Simulation summary

Task: estimate the DFT-LDA result for a lead substitutional on gallium (PbGa) (site 1 of 3) in ordered In₀.₂₅Ga₀.₇₅Te [P3m1, no. 156] (1 in 12) (remark: doubtful: the moment doesn't fit the electron count, so bands are partly filled on this k-mesh).
Answer: calculated gap between filled and empty levels 0.000 eV

Task: estimate the DFT-LDA result for a neutral vacant indium site (VIn) in Cu₂GaInTe₄ [I4̄, no. 82] (32-atom cell).
Answer: calculated gap between filled and empty levels 0.000 eV

Q: What does GGA-PBEsol give for a neutral vacant germanium site (VGe) (site 2 of 2) in Ge₂N₈SiSn₃ [Pm, no. 6] (28-atom cell)?
A: The calculated gap between filled and empty levels is 0.000 eV.

Q: What does r²SCAN+rVV10 give for a neutral vacant germanium site (VGe) (next to 3 Te and 1 Ti) in Ge₂HfTe₈Ti [Cm, no. 8] (36-atom cell) (remark: doubtful: the moment doesn't fit the electron count, so bands are partly filled on this k-mesh)?
A: The calculated gap between filled and empty levels is 0.000 eV.

Q: What does GGA-PBEsol give for Cd substituting for In (site 2 of 4) in In4Ga2P3Sb3 [Pmm2] (12.5% Cd)?
A: The calculated gap between filled and empty levels is 0.000 eV.

Q: What does HSE give for a neutral Sn vacancy in SnSi5C6 [P3m1] (48-atom cell) (remark: doubtful: the moment doesn't fit the electron count, so bands are partly filled on this k-mesh)?
A: The calculated gap between filled and empty levels is 0.000 eV, the net spin moment of the cell is 1.5 μB and the largest spin moment on one atom is 0.379 μB.

Task: estimate the r²SCAN+rVV10 result for a phosphorus substitutional on selenium (PSe) (site 3 of 3) in GeSSe₃Sn [P3m1, no. 156] (1 in 12).
Answer: calculated gap between filled and empty levels 0.000 eV

Task: estimate the GGA-PBEsol result for a tin substitutional on scandium (SnSc) (site 2 of 4) in InN₇Sc₄Y₂ [I4mm, no. 107] (12.5% Sn).
Answer: calculated gap between filled and empty levels 0.000 eV

Task: estimate the HSE result for a neutral Te interstitial in CdHg5Te6 [P1] (24-atom cell) (remark: doubtful: the cell, or its vacuum, may be too small for this result).
Answer: calculated gap between filled and empty levels 0.000 eV

Task: estimate the HSE06@PBE result for a neutral vacant germanium site (VGe) in CGe₂O₂ [I4̄m2, no. 119] (25-atom cell).
Answer: calculated gap between filled and empty levels 1.378 eV, net spin moment of the cell 2 μB and largest spin moment on one atom 0.423 μB

Q: What does PBEsol+D3 give for Te substituting for As (8-fold site) in RbZn4As3 [P4/mmm] (1 in 12)?
A: The calculated gap between filled and empty levels is 0.000 eV.

Task: estimate the DFT-LDA result for an arsenic substitutional on germanium (AsGe) (site 6 of 7) in ordered Si₀.₁₂₅Ge₀.₈₇₅ [P3m1, no. 156] (1 in 63).
Answer: calculated gap between filled and empty levels 0.000 eV